## α-cristobalite SiO2(101) with 4.9 single silanols per nm², band of the symmetric N-C stretch of CH3 bonded to N (one mode per cell) at the reacting site after the step O-H* + SiMe2(NMe2)2 → O-SiMe2(NMe2)* + HNMe2, 1.6 nm² cell
r2SCAN+rVV10 results
remark: such values missed their lab check in r2SCAN+rVV10; the product may have lower forms
vibrational frequency in the harmonic approximation: 952 cm-1